Computed values

GdNaSe2 in R-3m, no. 166, -1.6% biaxial strain parallel to (0001) / PBEsol0 (remark: without LO-TO splitting) / highest optical phonon frequency at Γ 196 cm-1